DFT results

At the HSE06 level, a P substitutional on Si in sinoite (Si2N2O) (charge -2, spin 1/2, about C1 symmetry, nucleus: O with 1 Si at 1.62 Å and 1 P at 1.63 Å, 1.63 Å from the atom with the most spin) (remark: this charge is never the stable one) shows a principal ¹⁷O hyperfine value (smallest in size) of 2.22 MHz, a principal ¹⁷O hyperfine value (middle in size) of 4.71 MHz, a principal ¹⁷O hyperfine value (largest in size) of -26.2 MHz and a core-polarization part of the isotropic ¹⁷O hyperfine coupling of 7.10 MHz.